With HSE, we obtain for an oxygen vacancy near the a-SiO₂/β-Ga₂O₃(010) interface (5.3 Å into β-Ga₂O₃ from interface 1, site bonded to 3 Ga) (remark: one site in one model; a metastable level; this method missed its lab check; includes rebonding) a vertical level above valence band of β-Ga2O3 (charge +1 to 0) of 3.97 eV, a reorganization energy in the final charge state, q = +1 → 0 of 1.42 eV, a vertical level above valence band of β-Ga2O3 (charge 0 to +1) of 0.70 eV, a reorganization energy in the final charge state, q = 0 → +1 of 1.85 eV and a mass-weighted distortion ΔQ (+1/0) of 8.5 amu^½ Å.